Calculated properties

| Formula | Symmetry | System | Theory | Remark | Result |
|---|---|---|---|---|---|
| PtPdNi2Si3Ge | Pm, #6 | - | DFT (LDA) | doubtful: it includes the strain energy of another functional's geometry | formation energy referenced to the Pm phases of PtPdNi2Ge4 and PtPdNi2Si4 0.822 meV/atom |
| Cu2GeS2Se | Imm2 | (010) surface, 22.4 Å film | DFT-PBEsol | - | DOS within ~0.2 eV of EF 0.052 states/eV per atom |